Simulation summary

According to DFT-PBEsol, the band of the O-H stretch of hydrogen-bonded OH bonded to Si (the higher in wavenumber of 2 such; one mode per cell) at the reacting site after the step O-SiMe3* + SiH(NMe2)3 → O-SiH(NMe2)2* + SiMe3(NMe2) (earlier: SiMe3(NMe2) binds at O-H and loses NMe2 as HNMe2) on α-cristobalite SiO2(101) slab bearing 4.9 single silanols (≡Si-OH) per square nanometer of surface (supercell cross-section 1.6 nm²) (remark: not checked against measurements; the product may have lower forms; rough, from few k-points) has an in-plane IR intensity per cell (x + y) of 1100 km/mol.